Mo(110) with an adatom, reaction Mo* + 3 CO(g) → Mo(CO)3(g) at the added Mo atom (originally bonded to 4 Mo), 1.75 nm² cell
functional: RPBE//r²SCAN+rVV10
remark: not checked against measurements
overall reaction energy, normalized per atom removed: -0.81 eV

NiCl2 in its bulk form (R-3m), etch reaction NiCl2(s) + PEt3(g) → NiCl2(PEt3)(g)
functional: HSE06-D3(BJ)//r²SCAN+rVV10
remark: only r2SCAN+rVV10 has a lab check's verdict; a structure isn't fully relaxed; another spin state is close in energy
overall reaction energy, normalized per atom removed: 1.02 eV

LaCl3 (10-10) surface, reaction La* + 3 Cl* + TMEDA(g) → La vacancy + LaCl3(TMEDA)(g) (TMEDA = tetramethylethylenediamine) at a top La atom (originally bonded to 8 Cl), 1.96 nm^2 surface supercell
functional: rev-vdW-DF2//r²SCAN+rVV10
remark: not checked against measurements
overall reaction energy, normalized per atom removed: 2.43 eV

fluorinated monoclinic ZrO2(-111), with 18.0 F per nm², reaction Zr* + 4 F* + 2 Zn(C2H5)2(g) → Zr vacancy + ZrF2(C2H5)2(g) + 2 ZnF(C2H5)(g) at a top Zr atom (originally bonded to already come out onto the surface, 6.4 Å from its site, and has 6 F), in a rebuilt form of the surface, 1.33 nm² cell
functional: r²SCAN+rVV10
remark: this method missed its lab check on which materials etch; the surface has many rebuilt forms, and lower ones may exist; the surface is metastable, as it has a lower form
overall reaction energy, normalized per atom removed: 4.86 eV

MgF2 (110) surface, reaction Mg* + 2 F* + 2 Hacac(g) → Mg vacancy + Mg(acac)2(g) + 2 HF(g) at a top Mg atom (originally bonded to 5 F), 1.58 nm^2 surface supercell
functional: HSE06-D3(BJ)//r²SCAN+rVV10
remark: r2SCAN+rVV10 missed its lab check on which materials etch
overall reaction energy, normalized per atom removed: 4.32 eV

ZrF4 (β polymorph), (-111) surface, reaction Zr* + 4 F* + 2 CO(g) → Zr vacancy + ZrF4(CO)2(g) at a top Zr atom (originally bonded to 6 F), 1.80 nm^2 surface supercell
functional: HSE06-D3(BJ)//r²SCAN+rVV10
remark: not checked against measurements
overall reaction energy, normalized per atom removed: 1.89 eV

YF3 (010) surface, reaction Y* + 3 F* + 2 H(Me2amd)(g) → Y vacancy + YF(Me2amd)2(g) + 2 HF(g) (Me2amd = N,N'-dimethylacetamidinate) at a top Y atom (originally bonded to 8 F), 1.66 nm^2 surface supercell
functional: r²SCAN+rVV10
remark: this method missed its lab check on which materials etch
overall reaction energy, normalized per atom removed: 6.99 eV

pristine β-Ga2O3(010), reaction Ga* + 3 HCl(g) + pyridine(g) → Ga vacancy holding 3 H + GaCl3(py)(g) (py = pyridine) at a top Ga atom (originally bonded to 3 O), 1.37 nm^2 surface supercell
functional: HSE06-D3(BJ)//r²SCAN+rVV10
remark: not checked against measurements; the surface is metastable, as it has a lower form
overall reaction energy, normalized per atom removed: -5.53 eV

MgCl2 (10-14) surface, reaction Mg* + 2 Cl* + Hhfac(g) → Mg vacancy + MgCl(hfac)(g) + HCl(g) at a top Mg atom (originally bonded to 5 Cl), 1.56 nm^2 surface supercell
functional: r²SCAN+rVV10
remark: this method missed its lab check on which materials etch
overall reaction energy, normalized per atom removed: 2.68 eV

MgO in its bulk form (Fm-3m), etch reaction MgO(s) + 2 HCl(g) + 2 PMe3(g) → MgCl2(PMe3)2(g) + H2O(g)
functional: ωB97M-V//r²SCAN+rVV10
remark: only r2SCAN+rVV10 has a lab check's verdict
overall reaction energy, normalized per atom removed: -0.55 eV

amorphous HfOF2, reaction Hf* + 4 F* + 4 Hhfac(g) → Hf vacancy + Hf(hfac)4(g) + 4 HF(g) at a top Hf atom (originally bonded to 6 F), 1.39 nm^2 surface supercell
functional: ωB97M-V//r²SCAN+rVV10
remark: r2SCAN+rVV10 missed its lab check on which materials etch; one site of one small amorphous model
overall reaction energy, normalized per atom removed: 2.09 eV

fluorinated alpha-Al2O3(0001), 15.3 F/nm², reaction Al* + 3 F* + 2 HCl(g) → Al vacancy + AlFCl2(g) + 2 HF(g) at a top Al atom (originally bonded to 3 O and 3 F), 1.37 nm^2 surface supercell
functional: RPBE//r²SCAN+rVV10
remark: r2SCAN+rVV10 missed its lab check on which materials etch
overall reaction energy, normalized per atom removed: 2.85 eV